DFT results

Within r²SCAN, orthorhombic GeN2Sr (P212121, orthorhombic) is found to have a formation energy from the elements of -0.7 eV atom⁻¹.

FeP2S2 (P21/c) was studied in r²SCAN, where its formation energy from the elements equals -0.2 eV atom⁻¹.

Within r2SCAN+U, tetragonal F4Mn2OSr (I41/a, tetragonal) is found to have a highest magnetic moment on any atom of 4.16 μ_B, a saturation magnetization of 0.00 T and an energy advantage of parallel spin alignment over the best alternative arrangement of -28 meV per magnetic atom.

Within HSE, monoclinic rubidium gold iodide RbAuI4 (P21/c, monoclinic) is found to have a total magnetic moment per atom of 0.0 Bohr magnetons per atom.